Computed values

| Crystal | Symmetry | System | Theory | Remark | Work function [eV] |
|---|---|---|---|---|---|
| In3Rh2Sc3 (10-10) | P-62m, no. 189 | 6.4-Å-thick slab | r2SCAN | - | 3.63 |
| Ga2La3Ge4 (010) | C2/m, no. 12 | 8.5-Å-thick slab | r2SCAN | - | 3.73 |
| In2AuPd2 | - | (100) surface slab, ~11 Å thick, indexed on the ordered crystal's axes, outermost In replaced by Sn | r2SCAN | - | 4.53 |
| Ir3Fe2 (10-11) | R-3m, no. 166 | 9.2-Å-thick slab | PBEsol | - | 5.00 |
| MoCo5 | P-62m | (10-10) surface, 7.5 Å film | r2SCAN | - | 4.54 |
| Cu4CaP2 (001) | P4_2/mnm, no. 136 | 5.6-Å-thick slab | BLYP | - | 3.71 |
| MnS2 | - | Fe_{Mn} defect in a sheet, 8.33% Fe-doped | LDA | - | 5.78 |
| AlZn2Cu (100) | Pmmn, no. 59 | 8.6-Å-thick slab | vdW-DF3-opt1 | - | 4.59 |
| Pt3Ca4 (10-11) | R-3m, no. 166 | 8.3-Å-thick slab | MS-B86bl | - | 2.26 |
| CuCsF3 (100) | P4/mbm, no. 127 | 12.9-Å-thick slab | PBEsol+D3 | doubtful | 5.61 |
| Ni2Ta2GeSi (110) | Pmc2_1, no. 26 | 9.8-Å-thick slab | r2SCAN | - | 5.08 |
| AuSn | Pnma | (100) surface, 13.0 Å film | TM | - | 4.41 |
| BiAu4Pd5 (110) | P4/mmm, no. 123 | 9.5-Å-thick slab | PBEsol | - | 5.03 |
| Mo6WTa2 | - | (100) surface slab, ~12 Å thick, indexed on the ordered crystal's axes, outermost Mo replaced by Nb | rev-vdW-DF2 | - | 3.72 |
| Rh | - | (0001) surface slab, thickness ≈ 13 Å, Ni substituted for the outermost Rh | HSE06 | doubtful | 4.08 |
| Ga3V5 (100) | I-4m2, no. 119 | 3.6-Å-thick slab | PBEsol | - | 4.24 |